Simulation summary

r²SCAN+rVV10 run on (11-20)-oriented GeO6PbTe surface (No. 149), 5.1 Å slab finished: E_vac − E_VBM = 6.8 eV
BEEF-vdW run on (100)-oriented CuOPTh surface (No. 129), 7.7 Å slab finished: E_vac − E_VBM = 3.5 eV
TASK run on Hf3S2SeTe3, neutral Se-on-Te antisite in a sheet, 36-atom cell finished: E_vac − E_VBM = 5.1 eV
r2SCAN run on (100)-oriented CdSSeZn surface (No. 31), 4.0 Å slab finished: E_vac − E_VBM = 6.3 eV
PBEsol run on (100)-oriented Hg3STe2 surface (No. 44), 8.9 Å slab finished: E_vac − E_VBM = 5.1 eV
r2SCAN run on (010)-oriented AsBa2GeN surface (No. 11), 4.2 Å slab finished: E_vac − E_VBM = 3.0 eV
PBEsol+D3 run on BaO5Se2 (No. 15), two-dimensional structure, 1L finished: E_vac − E_VBM = 6.2 eV
HISS run on BiBrS (No. 11), two-dimensional structure, 5-layer finished: E_vac − E_VBM = 7.2 eV